Simulation summary

alpha-zinc orthovanadate, Cd_Zn (site 1 of 2), substitution level 1/6 by PBEsol+DMFT → largest long-lived d-shell local moment in the paramagnetic state 0.042 μ_B, maximum equal-time d-shell moment 1.477 μ_B
RhBiSe (space group P213) by DFT (PBEsol) → mean atomic volume 20.6 Å³ per atom
Mg3La4 (space group Cmmm, orthorhombic), Al_Mg, substitution level 1/12 by r²SCAN+SOC → mean density of states in a window of roughly ±0.4 eV centred on E_F 1.263 states/eV per atom
Ga4VO8 (space group C2/m), Sn substituting for Ga (4-fold site), 1 in 8 by r²SCAN-L (remark: doubtful: it includes the strain energy of another functional's geometry) → substitutional energy 2.37 eV
SnPS3 (space group P21/c) by DD-RSH-CAM → calculated width of the largest electronic gap close to E_F 2.615 eV, calculated HOMO-LUMO energy gap ΔE_HL 2.615 eV
HfFe4Ge2 (space group P42/mnm, tetragonal), V_Ge^{0}, 28-atom supercell, elemental reference states by r²SCAN+rVV10 (remark: doubtful: it includes the strain energy of another functional's geometry) → energy of formation 2.28 eV
Ti3AsSe3 (space group P63/m) by rMS-RPBEl → mean density of states in a window of roughly ±0.4 eV centred on E_F 0.653 states/eV per atom
Pt7Sn (space group Fm-3m), neutral Pt vacancy (next to 12 Pt), 32-atom cell by WC → mean density of states in a window of roughly ±0.4 eV centred on E_F 1.035 states/eV per atom
PtSSe, As_Se (site 2 of 3) in a sheet, substitution level 1/9 by DFT (r2SCAN) → substitutional energy 1.16 eV
Ag5BiTe6 (010) surface (space group C2/m, monoclinic), film thickness 12.4 Å by hybrid DFT (HSE06) → calculated band gap 0.00 eV
BaCa2P2 (space group P-3m1), (10-11) surface, 3.6 Å film by hybrid DFT (HSE06) → calculated min. direct gap 2.118 eV
InGa2Al3P6 (space group P1, triclinic), Ge_Ga, substitution level 1/6 by DFT (r2SCAN) → substitutional energy 1.92 eV
MoNiAl10 (space group R-3, rhombohedral), Li_Ni, substitution level 1/4 by DFT (r2SCAN) → length of lattice vector a 4.896 Å, c-axis length 26.15 Å, doped-site bond distance d_avg, averaged over the 12 nearest neighbours 2.784 Å, relative change in volume per atom 0.859 %
PdPt6 (space group C2/m) by DFT (r2SCAN) (remark: doubtful: it includes the strain energy of another functional's geometry) → enthalpy of formation -0.01 eV atom⁻¹
Ti2CoAl (space group Cm, monoclinic) by MS-PBEl → mean density of states in a window of roughly ±0.4 eV centred on E_F 0.883 states/eV per atom, spin polarization near E_F -10.83 %, largest atomic spin magnetic moment 0.875 μ_B
Zn5Hg3Se4Te4 (space group Cm) by MS1 (remark: doubtful: it includes the strain energy of another functional's geometry) → enthalpy of formation -0.39 eV atom⁻¹
barium tellurate (001) surface (space group P21/c, monoclinic), film thickness 13.5 Å by DFT (PBEsol) → E_vac − E_CBM 3.02 eV
SrPbAl2O6 (space group Fm-3m, cubic) by DFT (PBEsol) → bulk modulus B 159 GPa
HfC2 (space group Cmmm, orthorhombic) by DFT (PBEsol) → mean atomic volume 10.0 Å³ per atom
TaMoS3Se (space group P3m1, trigonal), Mo_S^{0} (site 3 of 6), 36-atom supercell, elemental reference states by r²SCAN-L (remark: doubtful: it includes the strain energy of another functional's geometry) → energy of formation 3.96 eV
SrIrNiSb2, film, in (100) orientation,, ~11 Å thick, indexed on the ordered crystal's axes, outermost Ir replaced by Ru by hybrid DFT (HSE06) → mean density of states in a window of roughly ±0.2 eV centred on E_F 0.508 states/eV per atom
Hf2Sb (space group I4/mmm), (001) surface, 4.7 Å film by DFT (r2SCAN) → E_surf 2.37 J/m2
YScAlInN4 (space group P2/m, monoclinic), Y_Sc^{0}, supercell size: 32 atoms by DFT (r2SCAN) → average outward displacement of the defect's nearest neighbors 0.067 Å, maximum displacement of a host atom from its unrelaxed position 0.077 Å
ScYAsSb (space group R3m, rhombohedral) by DFT (r2SCAN) → mean atomic volume 25.0 Å³ per atom
CsMg4Bi3 (space group P4/mmm, tetragonal), Zn_Mg, substitution level 1/16 by hybrid DFT (HSE06) → substitutional energy 0.71 eV
SrIrSiGe2 (space group Fmm2) by DFT-LDA (remark: doubtful: it includes the strain energy of another functional's geometry) → mixing energy relative to SrIrGe3 and SrIrSi3 in the I4mm structure 18.65 meV atom⁻¹
MnFeBr4 (space group R-3m), S substituting for Br (next to 3 Mn), 1 in 16 by rVV10 → substitutional energy 1.04 eV
ScZr2N3, film, in (10-10) orientation,, ~11 Å slab cut parallel to the {211} planes of the cubic parent structure by BEEF-vdW → mean density of states in a window of roughly ±0.2 eV centred on E_F 0.407 states/eV per atom
cubic magnesium silicide (311) surface, film thickness 22.9 Å by N12 → work function Φ 3.48 eV
Si4C (space group C2) by DFT (r2SCAN) → length of lattice vector a 11.01 Å, lattice parameter b 4.995 Å, c-axis length 7.843 Å
ZrClBr2 (space group Cmcm, orthorhombic) by rev-vdW-DF2 → enthalpy of formation -1.75 eV atom⁻¹
scandium arsenide (space group P63/mmc, hexagonal), V_Sc^{0}, supercell size: 32 atoms by rSCAN → mean density of states in a window of roughly ±0.4 eV centred on E_F 0.270 states/eV per atom